Computed values

## FeNb2S6 (C2/m), sheet, 1 layer
PBEsol+DMFT results
calculated VBM–CBM gap: 0.0 eV

## Zr2Pd2InSb (I-42d)
PBEsol results
calculated VBM–CBM gap: 0.5 eV